Simulation summary

crystal & space group & case & functional & remark & site spin magnetisation (Voronoi-cell integration) [electrons] \\
\hline
c-Si & - & substitutional arsenic dopant paired with a substitutional zinc dopant (AsSi–ZnSi), charge 0, spin 1/2, about Cs symmetry, nucleus: Si with 4 Si at 2.36 to 2.37 Å, 3.83 Å from the atom with the most spin, mean of 2 alike & PBEsol on HSE06 geometries & - & 0.026 \\
baddeleyite-type HfO$_2$ & - & tungsten replacing hafnium (WHf), charge +1, spin 1/2, about C1 symmetry, nucleus: Hf with 7 O at 2.04 to 2.23 Å, 3.42 Å from the atom with the most spin & DD-PBE0 on HSE06 geometries & - & 0.006 \\
alpha-quartz SiO2 & P3221 & Ge on Si's site next to a vacancy of O, charge +1, spin 1/2, about C1 symmetry, nucleus: Si with 4 O at 1.58 to 1.81 Å, part of the defect, 4.37 Å from the atom with the most spin & r2SCAN on HSE06 geometries & this charge is never the stable one & 0.001 \\
4H-SiC & P6$_3$mc & silicon antisite on the carbon site paired with interstitial hydrogen (Si$_\text{C}$–H$_\text{i}$), 4H polytype, charge 0, spin 1/2, on the hexagonal site of C, about Cs symmetry, nucleus: Si with 1 H at 1.66 Å and 4 Si at 2.15 to 2.19 Å, part of the defect, 1.66 Å from the atom with the most spin & DD-PBE0 on HSE06 geometries & this charge is never the stable one & 0.128 \\
zinc-blende SiGe & F-43m & Cu on Si's site, an ordered alloy, charge 0, spin 1/2, about Cs symmetry, nucleus: Cu with 4 Ge at 2.33 to 2.39 Å, part of the defect, 2.39 Å from the atom with the most spin & DD-PBE0 on HSE06 geometries & not the lowest state that a search found; not HSE06's ground state; probably depends on the cell's size; a mean over unlike nuclei or directions; sensitive to the k-mesh & 0.148 \\